DFT results

## monoclinic hafnium(IV) oxide, magnesium–silicon complex (Mg_Hf–Si_Hf), charge -1, spin 1/2, about C1 symmetry, nucleus: O with 1 Si at 1.83 Å and 2 Hf at 2.10 to 2.11 Å, 2.47 Å from the atom with the most spin
r2SCAN on HSE06 geometries results
remark: this charge is never the stable one; in a test radical the isotropic part was over 25% off the all-electron value
¹⁷O hyperfine coupling (A_xx + A_yy + A_zz)/3: -4.53 MHz
anisotropic part b of the ¹⁷O hyperfine interaction (A∥ = a_iso + 2b): -4.15 MHz

## baddeleyite (zirconium(IV) oxide), carbon–tantalum complex (C_O–Ta_Zr), charge 0, spin 1/2, on the O site with 4 Zr at a mean 2.21 Å, about C1 symmetry, nucleus: O with 4 Zr at 2.15 to 2.27 Å, 2.76 Å from the atom with the most spin
r2SCAN on HSE06 geometries results
remark: this charge is never the stable one; in a test radical the isotropic part was over 25% off the all-electron value
¹⁷O hyperfine coupling (A_xx + A_yy + A_zz)/3: -5.79 MHz
anisotropic part b of the ¹⁷O hyperfine interaction (A∥ = a_iso + 2b): -3.53 MHz

## alpha-aluminum(III) oxide, sodium-for-aluminum substitution, charge +1, spin 3/2, about C3 symmetry, nucleus: O with 4 Al at 1.84 to 2.04 Å, 2.77 Å from the atom with the most spin, mean of 3 alike
r2SCAN on HSE06 geometries results
remark: the ground state is unsure; in a test radical the isotropic part was over 25% off the all-electron value
¹⁷O hyperfine coupling (A_xx + A_yy + A_zz)/3: -1.51 MHz
anisotropic part b of the ¹⁷O hyperfine interaction (A∥ = a_iso + 2b): -1.52 MHz

## ordered Hf0.5Zr0.5O2 (Pc, no. 7), silicon–oxygen complex (Si_Hf–O_i), polar orthorhombic phase, Hf and Zr in alternate (001) planes, charge -1, spin 1/2, about C1 symmetry, nucleus: O with 1 O at 1.98 Å, 1 Hf at 2.04 Å and 2 Zr at 2.16 to 2.20 Å, 1.98 Å from the atom with the most spin
PBEsol on HSE06 geometries results
remark: this charge is never the stable one
¹⁷O hyperfine coupling (A_xx + A_yy + A_zz)/3: -41.2 MHz
anisotropic part b of the ¹⁷O hyperfine interaction (A∥ = a_iso + 2b): -67.4 MHz
¹⁷O quadrupolar coupling constant C_Q: -5.61 MHz
spin density integrated over the atom's Voronoi cell: 0.422 electrons